{"formula": "BiTeSe", "sg": "C2/m", "xc": "r2SCAN+rVV10", "ρ [g/cm^3]": 7.00, "energy above the convex hull of competing phases [meV/atom]": 52, "E_coh [eV per atom]": 2.86}
{"formula": "Ce2CuGe3 (cerium copper germanide)", "sg": "P-6m2", "xc": "r2SCAN+rVV10", "ρ [g/cm^3]": 7.21, "energy above the convex hull of competing phases [meV/atom]": 58, "E_coh [eV per atom]": 4.85, "density of states at the Fermi energy [per eV per atom]": 0.79}
{"formula": "LiTlSe (lithium thallium selenide)", "sg": "P4/nmm", "xc": "r2SCAN", "ρ [g/cm^3]": 6.58, "energy above the convex hull of competing phases [meV/atom]": 31}
{"formula": "Hf3Ni4As4 (hafnium nickel arsenide)", "sg": "Pm", "xc": "r2SCAN+rVV10", "ρ [g/cm^3]": 10.34, "energy above the convex hull of competing phases [meV/atom]": 15, "E_coh [eV per atom]": 5.53, "density of states at the Fermi energy [per eV per atom]": 0.14}
{"formula": "RuRh8", "sg": "I4/mmm", "xc": "r2SCAN", "ρ [g/cm^3]": 12.46, "energy above the convex hull of competing phases [meV/atom]": -1, "E_coh [eV per atom]": 5.54, "density of states at the Fermi energy [per eV per atom]": 1.03}
{"formula": "Ni3O2(O2)3", "sg": "R-3", "xc": "r2SCAN", "ρ [g/cm^3]": 5.06, "E_coh [eV per atom]": 3.88, "density of states at the Fermi energy [per eV per atom]": 0.358}
{"formula": "CaCu6O8", "sg": "Fm-3m", "xc": "r2SCAN", "ρ [g/cm^3]": 4.75, "energy above the convex hull of competing phases [meV/atom]": 78, "E_coh [eV per atom]": 4.25, "density of states at the Fermi energy [per eV per atom]": 0.16}
{"formula": "FeCoSi2", "sg": "P21", "xc": "r2SCAN", "ρ [g/cm^3]": 6.64, "energy above the convex hull of competing phases [meV/atom]": -12, "E_coh [eV per atom]": 5.07, "density of states at the Fermi energy [per eV per atom]": 0.14}
{"formula": "CaSnGeO5", "sg": "C2/c", "xc": "r2SCAN", "ρ [g/cm^3]": 5.03, "energy above the convex hull of competing phases [meV/atom]": -14, "E_coh [eV per atom]": 5.19}
{"formula": "monoclinic lithium zirconate", "xc": "r2SCAN", "ρ [g/cm^3]": 4.20, "energy above the convex hull of competing phases [meV/atom]": -19, "E_coh [eV per atom]": 5.84, "measured": "density = 4150 kg/m³, or 4.15 g/cm³ (298 K, theoretical density)"}
{"formula": "BiPtTe", "sg": "P213", "xc": "r2SCAN+rVV10", "ρ [g/cm^3]": 11.80, "energy above the convex hull of competing phases [meV/atom]": -14, "E_coh [eV per atom]": 4.09, "density of states at the Fermi energy [per eV per atom]": 0.46, "measured": "BiPtTe (maslovite, Pa-3): density = 11.81 g/cm³ (calculated from X-ray cell)"}
{"formula": "RaSrNb4N8 (radium strontium niobium nitride)", "sg": "P-31m", "xc": "r2SCAN", "ρ [g/cm^3]": 5.51, "energy above the convex hull of competing phases [meV/atom]": -55, "E_coh [eV per atom]": 6.03}